Computed values

TiTaC (space group R-3m) by r2SCAN => elastic shear modulus 74 GPa, modulus of elasticity in tension 197 GPa
tetragonal Al3NdZn (space group I4mm, no. 107) by r2SCAN (remark: 4f moments left out) => net magnetization 0.0 Bohr magnetons per atom
cubic N7Zr8 (space group Fm-3m, no. 225), isolated Cu solute atom by r2SCAN => E_sol(Cu) 1.96 eV, dissolution energy of copper at saturation 2.36 eV, ΔV per Cu atom 9.4 Å^3, ΔH_sol(saturation) − ΔH_sol(elemental reference) 0.41 eV
orthorhombic ordered Cu2Te0.5S0.5 (space group C2221, no. 20) by HSE06 => computed Eg^dir 1.35 eV
stillwellite-type AsBBaO5 by r2SCAN => ε_elec from r2SCAN 2.94
rhombohedral PS4Zr3 (space group R-3m, no. 166) by r2SCAN => incompressibility 35 GPa
cubic O7Pr2Ti2 (space group Fd-3m, no. 227), ion: H, by: interstitial, directions: 3 by a learned potential (on structures that it relaxed and DFT didn't) => MLIP hydrogen interstitial migration energy for three-dimensional diffusion 0.63 eV
cubic AlFe2V (space group F-43m, no. 216) by r2SCAN => V/N 13 Å³/atom